compound  symmetry  case  functional  result
2H-LiNbS2  -  carriers: electrons  PBEsol, with the gap widened to HSE06's  electronic part of the relative permittivity after widening the bandgap to that of HSE06 10.7; static dielectric constant ε_0 with a scissor correction to the HSE06 gap 13.9
Zr3Pt  Pm-3n, cubic  -  r²SCAN+rVV10  fraction of incident solar radiation absorbed by a flat surface 33 %; plasmonic FOM (−Re ε/Im ε) at 633 nm 0.27; R at 633 nm 65 %; luminous transmittance in daylight (10 nm film) 15 %; difference in %R between polarizations (λ = 633 nm) 0 points; avg. imaginary dielectric constant from band-to-band transitions (800–2500 nm) 52.5
Ta2BSe2  R-3m  -  r²SCAN+rVV10  fraction of incident solar radiation absorbed by a flat surface 59 %; plasmonic FOM (−Re ε/Im ε) at 633 nm 0.00; R at 633 nm 29 %
MgIr2Al  Fm-3m, cubic  -  phonons alone in PBEsol, at 300 K, with spin-orbit coupling  electron-phonon resistivity at 300 K (SOC included) 3.92 μΩ-cm; electron mean free path at 300 K including spin-orbit coupling 30.4 nm
AgTa4S8  Pm, monoclinic  -  r²SCAN+rVV10  net magnetization 0.0 μ_B/atom
CsHS (cesium hydrosulfide)  I4/m, tetragonal  -  r2SCAN meta-GGA  optical dielectric constant calculated with r2SCAN 3.32
Hg(OH)F  R3m  -  r2SCAN meta-GGA  E_g^dir (r2SCAN starting bands) 0.89 eV
YOBr (yttrium oxybromide)  R-3m, rhombohedral  -  vdW-DF3-opt2  ρ 4.93 g/cm³; E_compound − E_competing phases 12 meV atom⁻¹